compound  system  functional  remark  result
gaseous SnBr2  name: tin dibromide  G0W0@ωB97X-D3(BJ)//ωB97X-D3(BJ)  -  binding energy of occupied level 1 (counted from the highest, with levels of like energy grouped) 9.7 eV
an O vacancy in amorphous In-W oxide (In:W = 14:1)  12 sampled sites that can trap electrons, Fermi level at the conduction band minimum  HSE06 (relaxed in HSE06)  a learned potential made the glass; not checked against measurements; single trapped electrons weren't searched, and may be lower in hybrids  share of sites whose stable charge is +2 92 %; share of sites whose stable charge is 0 8 %